DFT results

compound, symmetry, system, theory, remark, result
Ni2Zr2Si, Immm, -, DFT (PBEsol), -, lowest optical phonon at the zone centre (negative if imaginary) 140.1 cm⁻¹; electron-phonon coupling constant λ 0.739; electrons' mean free path at 300 K 2.517 nm
Zn5S2SeTe2, Cm, (001) in-plane biaxial strain of +1%, Stillinger-Weber (force field), -, lowest optical phonon at the zone centre (negative if imaginary) 76.25 cm⁻¹
CaMgZn2Al, I-4m2, "+1.5% biaxial strain in the (001) plane, other dimensions held", DFT (PBEsol), -, lowest optical phonon at the zone centre (negative if imaginary) 98.73 cm⁻¹
In3MgO, Pm-3m, -, DFT (r2SCAN), -, lowest optical phonon at the zone centre (negative if imaginary) -125.5 cm⁻¹
Sb2S2Te, R3m, -, DFT (LDA), -, lowest optical phonon at the zone centre (negative if imaginary) 51.24 cm⁻¹
Ca2N2F, C2/c, cell parameters taken from Ba2N2F, DFT (r2SCAN), -, lowest optical phonon at the zone centre (negative if imaginary) 24.85 cm⁻¹
IrPdCuGa, F-43m, -, optB88-vdW, -, lowest optical phonon at the zone centre (negative if imaginary) 135.3 cm⁻¹
Sn3Hf2S10, P-3m1, "+1.8% shear, axes [11-20] and [0001]", rVV10, -, lowest optical phonon at the zone centre (negative if imaginary) 12.79 cm⁻¹
I8BrCl3, P1, "-2.25% biaxial strain in the (100) plane, other dimensions held", r2SCAN+D3(BJ), -, lowest optical phonon at the zone centre (negative if imaginary) 15.57 cm⁻¹
Si2Ge3C, Imm2, under an applied pressure of 5 GPa, DFT (r2SCAN), -, lowest optical phonon at the zone centre (negative if imaginary) 98.90 cm⁻¹
MgBaAsBr, P4/nmm, (110) in-plane biaxial strain of +2%, DFT (LDA), -, lowest optical phonon at the zone centre (negative if imaginary) 39.30 cm⁻¹
CuSrP, P6_3/mmc, cell parameters taken from BaCuP, optB88-vdW, -, lowest optical phonon at the zone centre (negative if imaginary) 77.35 cm⁻¹
1T-PdSe2, P-3m1, under an applied pressure of 10 GPa, PET-MAD-S 1.6 (machine-learned potential), -, lowest optical phonon at the zone centre (negative if imaginary) 120.6 cm⁻¹
AlRu2Si, Fm-3m, -, rev-vdW-DF2, -, lowest optical phonon at the zone centre (negative if imaginary) 186.1 cm⁻¹
Nb2Hf2N3, Imm2, -, MACE-MPA-0 (machine-learned potential), -, lowest optical phonon at the zone centre (negative if imaginary) 109.1 cm⁻¹
wurtzite MnTe, -, -, hybrid DFT (HSE06), not the ground state, lowest optical phonon at the zone centre (negative if imaginary) 36.71 cm⁻¹
Ge2BiSbSe5, Cm, "ε_[100] = -1%, uniaxial", SevenNet-0 (machine-learned potential), -, lowest optical phonon at the zone centre (negative if imaginary) -75.86 cm⁻¹
Cu3Cr, Pm-3m, -, SevenNet-l3i5 (machine-learned potential), not the ground state, lowest optical phonon at the zone centre (negative if imaginary) 139.0 cm⁻¹
Al3Mo4Ti, I4/mmm, cell parameters taken from TiCu4Al3, DFT (PBEsol), -, lowest optical phonon at the zone centre (negative if imaginary) -45.40 cm⁻¹
Pb3HgSe3Te, R3m, -, hybrid DFT (HSE06), -, lowest optical phonon at the zone centre (negative if imaginary) 30.22 cm⁻¹
SnMg3SrN4, Cm, "+2.25% biaxial strain in (001), no Poisson relaxation", hybrid DFT (HSE06), -, lowest optical phonon at the zone centre (negative if imaginary) 50.99 cm⁻¹
V2S3, R-3c, under an applied pressure of 4 GPa, DFT (PBEsol), -, lowest optical phonon at the zone centre (negative if imaginary) 148.3 cm⁻¹
SnCuLaS3, P2_1/m, (001) in-plane biaxial strain of -2%, DFT (r2SCAN), doubtful: it relaxed to a cell whose proportions differ from the given one's by over 8%, lowest optical phonon at the zone centre (negative if imaginary) 48.34 cm⁻¹; mean electronic relative permittivity 7.403; long-wavelength refractive index (mean over directions) 2.721
MoB, I41/amd, +0.8% biaxial strain in the (100) plane, hybrid DFT (HSE06), -, lowest optical phonon at the zone centre (negative if imaginary) 163.4 cm⁻¹
chalcopyrite CuGaS2, I-42d, "+1.5% biaxial strain in the (001) plane, other dimensions held", PET-MAD-S 1.6 (machine-learned potential), -, lowest optical phonon at the zone centre (negative if imaginary) 74.59 cm⁻¹
Ti2NbSiC4, P3m1, -, DFT (r2SCAN), -, lowest optical phonon at the zone centre (negative if imaginary) 95.21 cm⁻¹
ZrSc2N3, Immm, -, DFT (PBEsol), -, lowest optical phonon at the zone centre (negative if imaginary) 217.6 cm⁻¹
In2LuTe2S2, Cm, -, DFT (r2SCAN), -, lowest optical phonon at the zone centre (negative if imaginary) 15.05 cm⁻¹
AlGa2AsSb2, P3m1, cell parameters taken from Ga2AlPSb2, hybrid DFT (HSE06), -, lowest optical phonon at the zone centre (negative if imaginary) 45.74 cm⁻¹
Mo3Nb2Ti, Cmm2, "+3.6% biaxial strain in (100), no Poisson relaxation", MACE-MPA-0 (machine-learned potential), -, lowest optical phonon at the zone centre (negative if imaginary) 50.28 cm⁻¹
RaAuTeF, P4/nmm, -, DFT (LDA), -, lowest optical phonon at the zone centre (negative if imaginary) -52.76 cm⁻¹
β-KrF2, -, under an applied pressure of 1 GPa, BEEF-vdW, -, lowest optical phonon at the zone centre (negative if imaginary) 38.57 cm⁻¹